## Ba4PbS5 in I4, #79
r2SCAN+rVV10 results
nearest-neighbour Pb–S distance: 2.74 Å
nearest-neighbour Ba–S distance: 3.15 Å

## Ti6NbAl3 in P21/m, #11
r2SCAN meta-GGA results
nearest-neighbour Ti–Nb distance: 2.68 Å
nearest-neighbour Ti–Al distance: 2.75 Å
NN Ti–Ti separation: 2.78 Å

## Y3MgAl in Cmcm, #63
r2SCAN meta-GGA results
nearest-neighbour Y–Al distance: 3.16 Å
nearest-neighbour Y–Mg distance: 3.19 Å

## Ti10CrBi4Sb in I422, #97
r2SCAN meta-GGA results
nearest-neighbour Cr–Sb distance: 2.67 Å
NN Ti–Ti separation: 2.67 Å
nearest-neighbour Ti–Cr distance: 2.73 Å
nearest-neighbour Ti–Bi distance: 2.82 Å

## Ce2Ni3CuSi4 in P-4m2
r2SCAN meta-GGA results
nearest-neighbour Ni–Si distance: 2.32 Å
nearest-neighbour Cu–Si distance: 2.37 Å
nearest-neighbour Ce–Si distance: 3.07 Å

## Nb2VFe5B2 in P4/mbm, #127
r2SCAN meta-GGA results
nearest-neighbour Fe–B distance: 2.08 Å
nearest-neighbour V–Fe distance: 2.46 Å
nearest-neighbour Nb–B distance: 2.48 Å

## aragonite-type neodymium borate
r2SCAN meta-GGA results
nearest-neighbour B–O distance: 1.37 Å
nearest-neighbour Nd–O distance: 2.40 Å

## Y2AgAu3 in P4mm
r2SCAN meta-GGA results
nearest-neighbour Y–Au distance: 2.98 Å
nearest-neighbour Y–Ag distance: 2.99 Å
nearest-neighbour Ag–Au distance: 3.00 Å

## MgGa9Al2 in P4/mmm, #123
r2SCAN meta-GGA results
nearest-neighbour Ga–Al distance: 2.85 Å
NN Ga–Ga separation: 2.87 Å
nearest-neighbour Mg–Ga distance: 2.94 Å

## Rb2NiMnSe4 in Fddd
r2SCAN+rVV10 results
nearest-neighbour Ni–Se distance: 2.33 Å
nearest-neighbour Mn–Se distance: 2.34 Å
nearest-neighbour Rb–Se distance: 3.51 Å

## La2Pt4AgAs3 in P-4m2, #115
r2SCAN meta-GGA results
nearest-neighbour Pt–As distance: 2.42 Å
nearest-neighbour Pt–Ag distance: 2.63 Å
nearest-neighbour La–Pt distance: 3.34 Å

## Mg2HfPd8 in C2/m, #12
r2SCAN meta-GGA results
nearest-neighbour Mg–Pd distance: 2.67 Å
NN Pd–Pd separation: 2.74 Å
nearest-neighbour Hf–Pd distance: 2.75 Å

## YMgPt2Ga2 in P-3m1, #164
r2SCAN meta-GGA results
nearest-neighbour Pt–Ga distance: 2.52 Å
nearest-neighbour Mg–Ga distance: 2.86 Å
nearest-neighbour Y–Pt distance: 3.14 Å

## CsSbS6 in P21/c, #14
r2SCAN+rVV10 results
NN S–S separation: 2.05 Å
nearest-neighbour Sb–S distance: 2.40 Å
nearest-neighbour Cs–S distance: 3.56 Å

## AgCu2PdCl8 in P2/m, #10
r2SCAN+rVV10 results
nearest-neighbour Cu–Cl distance: 2.28 Å
nearest-neighbour Pd–Cl distance: 2.31 Å
nearest-neighbour Ag–Cl distance: 2.44 Å

## Ag3Au12Al in P4/mmm
r2SCAN meta-GGA results
nearest-neighbour Au–Al distance: 2.84 Å
NN Au–Au separation: 2.84 Å
nearest-neighbour Ag–Au distance: 2.90 Å

## Y2GeS in R-3m, #166
r2SCAN meta-GGA results
nearest-neighbour Y–Ge distance: 2.85 Å
nearest-neighbour Y–S distance: 2.88 Å

## SrAs2S4 in Cc, #9
r2SCAN+rVV10 results
nearest-neighbour As–S distance: 2.21 Å
nearest-neighbour Sr–S distance: 2.97 Å

## TlBaVF6 in P3m1, #156
r2SCAN+U results
nearest-neighbour V–F distance: 1.94 Å
nearest-neighbour Ba–F distance: 2.78 Å
nearest-neighbour Tl–F distance: 2.89 Å

## trivanadium heptaoxide in I4/mmm, #139
r2SCAN+U results
nearest-neighbour V–O distance: 1.64 Å

## BaCa3Mg in Pm-3m, #221
r2SCAN meta-GGA results
nearest-neighbour Ca–Mg distance: 3.60 Å
NN Ca–Ca separation: 3.81 Å
nearest-neighbour Ba–Ca distance: 3.88 Å

## LaGa2 in I41/amd, #141
r2SCAN meta-GGA results
NN Ga–Ga separation: 2.49 Å
nearest-neighbour La–Ga distance: 3.32 Å

## C15H18ClF2NO in C2, #5
r2SCAN+rVV10 results
nearest-neighbour H–N distance: 1.07 Å
nearest-neighbour C–H distance: 1.08 Å
nearest-neighbour C–F distance: 1.34 Å
NN C–C separation: 1.39 Å
nearest-neighbour C–O distance: 1.42 Å
nearest-neighbour C–N distance: 1.49 Å

## MgAu8Zn2 in C2/m, #12
r2SCAN meta-GGA results
nearest-neighbour Au–Zn distance: 2.67 Å
nearest-neighbour Mg–Au distance: 2.79 Å

## TiPd6Ag in P4/mmm, #123
r2SCAN meta-GGA results
NN Pd–Pd separation: 2.72 Å
nearest-neighbour Ti–Pd distance: 2.72 Å
nearest-neighbour Pd–Ag distance: 2.77 Å

## BaSn3Sb2 in C2/m, #12
r2SCAN+rVV10 results
nearest-neighbour Sn–Sb distance: 2.90 Å
NN Sn–Sn separation: 3.04 Å
nearest-neighbour Ba–Sb distance: 3.54 Å

## MgRhSn in P4/nmm
r2SCAN meta-GGA results
nearest-neighbour Rh–Sn distance: 2.70 Å
nearest-neighbour Mg–Rh distance: 2.77 Å

## MgZrNi in Cmcm
r2SCAN meta-GGA results
NN Ni–Ni separation: 2.53 Å
nearest-neighbour Mg–Ni distance: 2.65 Å
nearest-neighbour Zr–Ni distance: 2.66 Å

## Ba2Mg3ZnSn4 in P-4m2, #115
r2SCAN meta-GGA results
nearest-neighbour Mg–Sn distance: 2.81 Å
nearest-neighbour Zn–Sn distance: 2.88 Å
nearest-neighbour Ba–Sn distance: 3.70 Å

## Ti5Ge3 in I4/mcm, #140
r2SCAN meta-GGA results
NN Ge–Ge separation: 2.56 Å
nearest-neighbour Ti–Ge distance: 2.59 Å

## BaIrPdGa2 in P4/nmm, #129
r2SCAN meta-GGA results
nearest-neighbour Ir–Ga distance: 2.57 Å
nearest-neighbour Pd–Ga distance: 2.58 Å
nearest-neighbour Ba–Pd distance: 3.36 Å

## ScMg4Pt15 in P4/mmm, #123
r2SCAN meta-GGA results
nearest-neighbour Mg–Pt distance: 2.77 Å
NN Pt–Pt separation: 2.78 Å
nearest-neighbour Sc–Pt distance: 2.79 Å